triclinic Na₄TcO₅ (P1̄)
functional: r2SCAN
net spin moment: 0.00 Bohr magnetons per atom